Task: estimate the DFT-r2SCAN result for BaRhPdAs$_2$ [I-4m2, No. 119].
Answer: calculated band gap E$_g$ 0.00 eV

Q: What does DFT-r2SCAN give for ScPdIn$_2$ [Cmcm, No. 63]?
A: The ħω_p is 3.68 eV, the v$_F$,rms is 5.11 ×10⁵ m/s, the ρ$_0$ × λ is 19.8 ×10⁻¹⁶ Ω m², the lowest free-carrier plasma energy is 2.90 eV, the highest plasma frequency ω$_p$ in any direction is 4.30 eV and the best-axis ρλ is 14.6 ×10⁻¹⁶ Ω m².

Task: estimate the DFT-r2SCAN result for Ba2InGa4Sn3 [P-4m2].
Answer: Sn 5p orbital occupancy per atom 2.8 and occupied Sn 5p band centre relative to E$_F$ -3.26 eV

Q: What does DFT-r2SCAN give for KBe2PH2 [Cmcm]?
A: The electron effective mass for density of states calculations is 0.70 m_0, the effective density of states for electrons at room temperature is 1.5e+19 per cm³, the CB1–CB2 separation is 0.77 eV, the m$_h$* is 1.0 m_0, the valence-band density-of-states effective mass is 1.3 m_0 and the effective density of states for holes at room temperature is 3.7e+19 per cm³.